Computed values

Within transition-state theory on HSE06-D3(BJ)//r2SCAN+rVV10 with a CCSD(T) cluster correction, the reaction O-H* + SiH3(NiPr2) → O-SiH2(NiPr2)* + H2 (first ligand exchange) on a-SiO<sub>2</sub> slab with a surface OH concentration of 4.1 per nm² (lateral cell size 1.45 nm²) (remark: r2SCAN+rVV10 missed its lab check on barriers; one patch of a glass that a learned potential made) is found to have a log10 of the rate constant of crossing the barrier in s⁻¹ (from the adsorbed state, 100 °C) of -10.7, a log10 of the rate constant of crossing the barrier in s⁻¹ (from the adsorbed state, 200 °C) of -5.8, a log10 of the rate constant of crossing the barrier in s⁻¹ (from the adsorbed state, 300 °C) of -2.6 and a log10 of the rate constant of crossing the barrier in s⁻¹ (from the adsorbed state, 400 °C) of -0.4.
Within DD-RSH-CAM, Er substituting for Al in ordered In<sub>0.25</sub>Al<sub>0.75</sub>As in P-43m (alloy with ordered site occupancies) is found to have an only stable charge of 0.00 e.
Within RPBE on rescaled r2SCAN geometries, an interstitial carbon atom paired with a substitutional phosphorus atom on the ruthenium site in Ru (ruthenium) in P6<sub>3</sub>/mmc (96-atom host supercell, defects separated by 1.71 Å, no host atom adjacent to both, 3 ruthenium atoms next to the carbon) (remark: not checked against measurements; the interaction reaches far, so further shells and periodic images may matter) is found to have a binding energy (positive if they attract) of 0.225 eV.
The etch step (*Ge)2(*GeH)GeF + F2(g) → (*Ge)2GeF2 + *GeHF (F2 breaking the Ge-Ge dimer bond) on Ge(100)-(2×1), with one H on each dimer atom (1.28 nm² cell) was studied in r2SCAN+rVV10, where its change in the cell's outward dipole (after the step, with any gaseous product gone, from the surface before the step) equals -0.09 e Å.
Within ωB97M-V/SMD//B3LYP-D4, the aqueous oxidation of the Ge-Si bond of Ge(OH)2-Si on an edge of a ten-atom cage cut from silicon and capped with H, as on a (100) face, with Si elsewhere (a cluster model of SiGe) by H2O2 (3 further explicit waters, etchant at 1 mol/L, multistep oxidation) (remark: this method missed its lab check) is found to have a Gibbs energy of the reactant complex relative to the separated reactants (25 °C) of 14.2 kJ/mol, a Gibbs energy of the first transition state relative to the separated reactants (Si-O forms and 2 H transfers, 25 °C) of 81.3 kJ/mol, a Gibbs energy of the first intermediate relative to the separated reactants (with the bond whole, 25 °C) of 57.6 kJ/mol, a Gibbs energy of the second intermediate relative to the separated reactants (with the bond broken and nothing in its place, 25 °C) of 42.9 kJ/mol, a Gibbs energy of the third transition state relative to the separated reactants (Ge-O forms, O-O breaks and 2 H transfers, 25 °C) of 84.6 kJ/mol and a Gibbs energy of the product complex relative to the separated reactants (25 °C) of -420.4 kJ/mol.
Within HSE06//r2SCAN+rVV10, GaN(10-10), with one OH on each top Ga and one H on each top N, after replacing 1.0 OH per nm² by Br (0.99 nm² cell) is found to have a highest occupied level of the slab's upper half (relative to vacuum) of -7.37 eV and a lowest unoccupied level of the slab's upper half (relative to vacuum) of -3.54 eV.
the H<sub>2</sub>O(a) + O(a) → 2 OH(a) step at the NiAl(100) surface terminated by Al atoms was studied in optB88-vdW//rev-vdW-DF2 (remark: not checked against measurements), where its reaction energy (each species adsorbed separately) equals -1.10 eV.
The band of the O-H stretch of weakly hydrogen-bonded OH bonded to Ga (one mode per cell) at the reacting site before the step O-H* + HfCl4 → O-HfCl3* + HCl on amorphous InGaZnO<sub>4</sub> slab bearing 6.9 OH per square nanometer of surface (A<sub>cell</sub> = 1.2 nm²) was studied in DFT (PBEsol) (remark: one small patch, and a learned potential made the glass), where its mean length of the stretching bonds equals 0.985 Å.
Within DFT (r2SCAN), ZrO<sub>2</sub> (zirconia) in P2<sub>1</sub>/c (structure type: baddeleyite, cell with a < b < c, beta = 99 deg) is found to have a Bader charge of O (on the site beside 4 Zr and 2 O) of -1.36 e, a Bader charge of O (on the site beside 3 Zr) of -1.31 e and a Bader charge of Zr (on the site beside 7 O) of 2.68 e.
A Cl atom (bonded to Ga, and to Hf of the surface) of intact adsorbed GaCl3 on amorphous HfO<sub>2</sub> bearing 6.7 OH groups per square nanometer (adsorption density 0.84 nm⁻²) was studied in r2SCAN+rVV10 (remark: one small patch, and a learned potential made the glass; a bond of the surface opens), where its bond length Cl-Ga equals 2.21 Å, its bond length Cl-Hf (to the surface) equals 3.05 Å and its height above the adsorbate-free surface's top heavy atom equals -0.9 Å.
Ir substituting for Zn in zincite (zinc oxide) (lowest-energy structure taken separately for each charge) was studied in hybrid DFT (HSE06) (remark: not checked against measurements), where its change in formation energy at a hydrostatic volume change of -1.5% (charge +2, Fermi level at the valence band top) equals 154 meV, its change in formation energy at a hydrostatic volume change of +1.5% (charge +2, Fermi level at the valence band top) equals -154 meV, its change in formation energy at -2% biaxial strain in the (001) plane (charge +2, Fermi level at the valence band top) equals 360 meV, its change in formation energy at +2% biaxial strain in the (001) plane (charge +2, Fermi level at the valence band top) equals -380 meV, its change in formation energy at -1% strain under uniaxial stress along [100] in the most favourable orientation (charge +2, Fermi level at the valence band top) equals 44 meV and its change in formation energy at +1% strain under uniaxial stress along [100] in the most favourable orientation (charge +2, Fermi level at the valence band top) equals -46 meV.
Within ωB97M-V on a saddle from the learned potential OrbMol-v2, the homogeneous gas reaction B(CH<sub>3</sub>)<sub>3</sub> + SiF<sub>2</sub> → CH<sub>3</sub>B(CH<sub>3</sub>)SiF<sub>2</sub>CH<sub>3</sub> (bond insertion) (remark: not checked against measurements; DFT didn't confirm this saddle) is found to have a transition-state electronic energy relative to the separated reactants (singlet path) of -4.6 kJ/mol.